First-principles data

Within transition-state theory on r2SCAN+rVV10 (no better than guessing on published processes), the initial uptake of MoCl5 after the inhibitor bis(dimethylamino)dimethylsilane (100 Pa; a full layer wherever it stays) on bare Mo(110) versus AlN(0001), with NH2 on three in four of the top Al atoms and NH3 on the rest (precursor at 10 Pa) (remark: this method missed its lab check on sticking probabilities; first steps on ideal surfaces, not a film's selectivity; this approach missed its lab check on selectivity; uptake on AlN may be too low; uptake on Mo(110) is rough) is found to have a log10 of the uptake rate ratio of Mo(110) to AlN at 250 °C of 3.2, a log10 of the uptake rate ratio of Mo(110) to AlN at 400 °C of 3.6 and a log10 of the uptake rate ratio of Mo(110) to AlN at 550 °C of 3.8.